zinc-blende BN, Ni replacing B (Ni_{B}), charge -1, spin 1, about Cs symmetry, nucleus: Ni with 4 N at 1.81 to 1.82 Å, part of the defect and with the most spin | PBEsol on HSE06 geometries (remark: transition-metal guests' couplings missed their lab check; much of the isotropic part may be the PAW potential's error; the orbital term is left out, and may be large) | isotropic component of the nickel-61 hyperfine tensor 28.0 MHz
sinoite (N2OSi2), Ni replacing Si (Ni_{Si}), charge -2, spin 1, about C1 symmetry, nucleus: Ni with 1 O at 1.88 Å and 3 N at 1.93 to 1.96 Å, part of the defect and with the most spin | DD-PBE0 on HSE06 geometries (remark: transition-metal guests' couplings missed their lab check; much of the isotropic part may be the PAW potential's error; the orbital term is left out, and may be large) | isotropic component of the nickel-61 hyperfine tensor 50.1 MHz